DFT results

With DFT (r2SCAN), we obtain for rhombohedral Li₂AuSc₂O₄Cl (R3̄m, no. 166) an energy of formation of -2.62 eV/atom.

With DFT (r2SCAN), we obtain for trigonal Lu₂O₂S (P3̄m1, no. 164) an energy of formation of -3.46 eV/atom.

Calculations on orthorhombic Fe₇AlB₆ (Amm2, no. 38) with DFT (r2SCAN) yield an energy of formation of -0.27 eV/atom.

Calculations on CsY16Ni14Bi14Te4 (Pm) with r2SCAN+rVV10 yield an energy of formation of -0.88 eV/atom.

Calculations on monoclinic Na₃AgGeNb₂TeO₁₂ (C2, no. 5) with DFT (r2SCAN) yield an energy of formation of -1.97 eV/atom.

With DFT (r2SCAN), we obtain for monoclinic GeSi₂N₄ (Pm, no. 6) an energy of formation of -0.87 eV/atom.

With r2SCAN+U, we obtain for triclinic NaLa₇Ni₈O₁₆(O₂)₈ (P1̄, no. 2) an energy of formation of -1.72 eV/atom.

With DFT (r2SCAN), we obtain for tetragonal Pd₅AlTe (P4/mmm, no. 123) an energy of formation of -0.51 eV/atom.

With DFT (r2SCAN), we obtain for RbZrTi4NbSi10As2 (Imm2) an energy of formation of -0.61 eV/atom.

With DFT (r2SCAN), we obtain for tetragonal Sc₂HfTiOs₄ (I4/mmm, no. 139) an energy of formation of -0.57 eV/atom.

Calculations on rhombohedral TiVO₃ (R3c, no. 161) with hybrid DFT (HSE06) yield an energy of formation of -2.96 eV/atom.

Calculations on rhombohedral Sc₁₅WRu₈OsPt₇ (R3m, no. 160) with DFT (r2SCAN) yield an energy of formation of -0.90 eV/atom.

Calculations on rhombohedral Y₂ThNi₉ (R3̄m, no. 166) with DFT (r2SCAN) yield an energy of formation of -0.37 eV/atom.

With DFT (r2SCAN), we obtain for trigonal CsCe₁₂O₂₄ (P3̄m1, no. 164) an energy of formation of -3.62 eV/atom.

With r2SCAN+rVV10, we obtain for monoclinic Cd₄ZnBe₃S₈ (Pc, no. 7) an energy of formation of -0.95 eV/atom.

With DFT (r2SCAN), we obtain for monoclinic Sr₂CaIrO₆ (P2₁/c, no. 14) an energy of formation of -2.37 eV/atom.

With DFT (r2SCAN), we obtain for trigonal Pb₂Sc₆N₃S₂ (P3̄m1, no. 164) an energy of formation of -1.65 eV/atom.

With hybrid DFT (HSE06), we obtain for monoclinic RbTlTi₂O₅ (P2₁/c, no. 14) an energy of formation of -2.55 eV/atom.

With DFT (r2SCAN), we obtain for trigonal NiIr₂Ge₆ (P3̄m1, no. 164) an energy of formation of -0.18 eV/atom.

Calculations on Ge3Te2O12 (P213) with hybrid DFT (HSE06) yield an energy of formation of -1.22 eV/atom.

Calculations on Cs2ZnGeS4 (C2) with DFT (r2SCAN) yield an energy of formation of -1.11 eV/atom.

Calculations on hexagonal CsHf₂N₃ (P6₃/mmc, no. 194) with DFT (r2SCAN) yield an energy of formation of -1.47 eV/atom.

With DFT (r2SCAN), we obtain for tetragonal Re₃TcGa₂Al₂Si₄ (P4mm, no. 99) an energy of formation of -0.48 eV/atom.

With r2SCAN+rVV10, we obtain for trigonal MnSb₁₀Te₇ (P3̄m1, no. 164) an energy of formation of -0.12 eV/atom.

With DFT (r2SCAN), we obtain for trigonal Cu₂HfS₃ (P31c, no. 159) an energy of formation of -1.03 eV/atom.

Calculations on La5Ta2O12 (C2/m) with DFT (r2SCAN) yield an energy of formation of -3.56 eV/atom.

With r2SCAN+rVV10, we obtain for HgV2O6 (P-1) an energy of formation of -2.07 eV/atom.

Calculations on orthorhombic Cr₂WMo₂O₁₂ (Pbcn, no. 60) with DFT (r2SCAN) yield an energy of formation of -2.25 eV/atom.

With r2SCAN+rVV10, we obtain for orthorhombic CsK₂Pd₄Sn₂ (Fmm2, no. 42) an energy of formation of -0.32 eV/atom.

Experimentally, BaO (Fm-3m) has a formation enthalpy of -548 kJ/mol (298.15 K). With hybrid DFT (HSE06), we obtain for NiAs-type BaO (P6₃/mmc, no. 194) an energy of formation of -2.53 eV/atom.

Calculations on orthorhombic Ta₂Pt₃Se₄S₄ (Pbam, no. 55) with r2SCAN+rVV10 yield an energy of formation of -0.81 eV/atom.

With DFT (r2SCAN), we obtain for tetragonal Sc₂₇GeN₂₄ (P4mm, no. 99) an energy of formation of -2.02 eV/atom.